First-principles data

TASK predicts that a near-interface O vacancy in polar-face SiO2/4H-SiC interface model 3 (3.2 Å into a-SiO2 from interface 1 (a-SiO2 on Si-face (0001) 4H-SiC), 2 Si neighbors) (remark: one site in one model; the same calculation in HSE06 missed its lab check) has a disproportionation energy U_eff for 2 D^q → D^(q+1) + D^(q−1), q = +1 of -1.66 eV, a disproportionation energy U_eff for 2 D^q → D^(q+1) + D^(q−1), q = 0 of 7.11 eV and a disproportionation energy U_eff for 2 D^q → D^(q+1) + D^(q−1), q = -1 of -2.28 eV.